Relaxed structures from a DFT study of Ag on Hf's site in HfO2 (P21/c)

They can include metastable forms, forms that only their symmetry keeps from distorting, and reference structures, such as a clean host or a free molecule. Many lattices were held, and may come from another functional. Learned potentials proposed many of the starting structures, and made any amorphous part.

A supercell with the defect (1 Ag, 47 Hf and 96 O atoms, charge +1), relaxed in r2SCAN:
144
Lattice="-4.2489 10.3633 -5.2169 4.2489 10.3633 5.2169 11.0918 -5.1816 -5.2374" pbc="T T T"
Ag 7.832 5.291 -8.709
O 6.212 6.466 -7.99
O 6.724 3.843 -7.735
O 6.637 9.014 -7.743
O 8.497 0.894 -7.049
O 3.391 6.073 -7.04
O 8.523 6.082 -7.006
O 8.482 11.232 -7.035
Hf 5.074 10.152 -6.765
Hf 5.071 4.968 -6.746
Hf 7.336 2.356 -6.281
Hf 2.196 7.568 -6.318
Hf 7.274 7.611 -6.315
O 8.97 -1.66 -6.036
O 3.904 3.473 -6.021
O 9.031 3.491 -6.026
O -1.194 8.635 -6.025
O 3.909 8.648 -6.023
O 9.014 8.647 -6.039
O 10.708 -3.769 -5.516
O 10.844 1.271 -5.353
O 5.729 6.455 -5.364
O 5.744 1.251 -5.331
O 0.617 6.439 -5.34
O 10.85 6.445 -5.34
O 0.613 11.613 -5.32
O 5.742 11.624 -5.348
O 10.857 11.658 -5.345
O 6.22 3.927 -5.124
O 1.123 9.098 -5.113
O 6.229 9.105 -5.125
O 8.067 6.87 -4.475
O 8.064 1.713 -4.419
O 2.936 6.881 -4.42
O -2.258 12.016 -4.385
O 2.939 12.077 -4.418
O 8.06 12.091 -4.432
Hf 9.782 -2.389 -4.198
Hf -0.429 7.932 -4.174
Hf 9.772 13.195 -4.159
Hf 4.656 2.792 -4.137
Hf 9.781 2.808 -4.135
Hf 4.646 7.983 -4.133
Hf 9.769 8.002 -4.146
Hf -0.473 13.143 -4.099
Hf 4.658 13.174 -4.146
Hf 6.87 0.199 -3.701
Hf 11.982 0.212 -3.716
Hf 1.768 5.374 -3.697
Hf 6.869 5.391 -3.707
Hf 11.99 5.411 -3.701
Hf 1.761 10.581 -3.708
Hf 6.869 10.591 -3.713
Hf 11.981 10.597 -3.707
Hf 6.874 15.766 -3.715
O 8.584 -0.877 -3.426
O 3.461 4.267 -3.386
O 8.584 4.301 -3.421
O -1.519 9.531 -3.394
O 3.464 9.481 -3.418
O 8.577 9.485 -3.428
O 3.471 14.672 -3.421
O 8.596 14.664 -3.402
O 5.297 1.329 -2.72
O 10.422 1.334 -2.735
O 0.205 6.499 -2.732
O 5.289 6.497 -2.734
O 10.397 6.534 -2.738
O 0.191 11.688 -2.702
O 5.297 11.695 -2.74
O 10.411 11.741 -2.718
O 5.312 16.876 -2.728
O 5.791 -1.333 -2.506
O 0.661 3.826 -2.507
O 5.79 3.842 -2.497
O 10.907 3.852 -2.514
O 0.658 9.015 -2.505
O 5.785 9.024 -2.513
O 10.897 9.057 -2.517
O 0.67 14.205 -2.499
O 5.794 14.213 -2.514
O 2.496 0.868 -1.819
O 7.614 0.874 -1.813
O 2.498 6.016 -1.793
O 7.62 6.067 -1.836
O 12.696 6.059 -1.828
O 2.49 11.221 -1.802
O 7.618 11.247 -1.83
O 2.499 16.425 -1.809
Hf 4.213 -0.209 -1.528
Hf 4.208 4.927 -1.503
Hf -0.889 4.966 -1.525
Hf 9.334 4.97 -1.537
Hf -0.806 10.13 -1.463
Hf 4.219 10.143 -1.529
Hf 9.322 10.152 -1.53
Hf -0.889 15.341 -1.521
Hf 4.224 15.327 -1.544
Hf 1.271 2.336 -1.101
Hf 6.435 2.371 -1.088
Hf 11.564 2.38 -1.102
Hf 1.341 7.528 -1.084
Hf 6.427 7.548 -1.098
Hf 11.533 7.573 -1.1
Hf 1.335 12.747 -1.086
Hf 6.434 12.737 -1.104
Hf 1.338 17.932 -1.098
O 8.149 3.473 -0.809
O 13.308 3.467 -0.828
O 3.043 8.629 -0.814
O 8.14 8.653 -0.813
O 3.048 13.826 -0.822
O 3.006 3.419 -0.74
O 4.864 6.42 -0.119
O 9.973 6.438 -0.124
O 4.871 11.623 -0.14
O 5.336 3.901 0.124
O 10.483 3.928 0.094
O 0.243 3.954 0.101
O 0.271 9.105 0.117
O 5.35 9.098 0.108
O 10.454 9.104 0.099
O 0.236 14.308 0.111
O 5.361 14.293 0.096
O 0.238 19.596 0.15
O 2.073 6.891 0.806
O 7.18 6.889 0.788
O 12.292 6.903 0.782
O 2.063 12.102 0.806
O 7.195 12.066 0.777
O 2.063 17.298 0.811
Hf 3.783 7.996 1.095
Hf 8.894 7.984 1.075
Hf 3.79 13.175 1.072
Hf 5.997 5.394 1.511
Hf 6.013 10.574 1.502
O 2.596 4.286 1.825
O 2.611 9.507 1.794
O 7.722 9.479 1.805
O 2.609 14.691 1.788
O 4.447 11.679 2.437
O 4.432 6.51 2.493
O 4.918 9.028 2.735
Hf 3.355 10.208 3.696
